{"formula": "isolated Cu adatom on W(110) whose top layer contains Pd at a fraction of 1/4", "xc": "transition-state theory on r²SCAN+rVV10", "remark": "not checked against measurements; the added element's arrangement is assumed", "surface-diffusion hop rate per path, lowest-barrier direction, 25 °C [s⁻¹]": 36000, "surface-diffusion hop rate per path, lowest-barrier direction, 100 °C [s⁻¹]": 1.3e+06, "surface-diffusion hop rate per path, lowest-barrier direction, 250 °C [s⁻¹]": 7.3e+07, "surface-diffusion hop rate per path, lowest-barrier direction, 400 °C [s⁻¹]": 7e+08}
{"formula": "a single Mg adatom on Ru(0001)", "xc": "transition-state theory on RPBE with r²SCAN+rVV10's prefactor", "remark": "the same calculation in r2SCAN+rVV10 missed its lab check on barriers; only a scale, as the barrier is under 3 kT", "surface-diffusion hop rate per path, lowest-barrier direction, 25 °C [s⁻¹]": 2.5e+11, "surface-diffusion hop rate per path, lowest-barrier direction, 100 °C [s⁻¹]": 3.9e+11, "surface-diffusion hop rate per path, lowest-barrier direction, 250 °C [s⁻¹]": 6.5e+11, "surface-diffusion hop rate per path, lowest-barrier direction, 400 °C [s⁻¹]": 8.6e+11}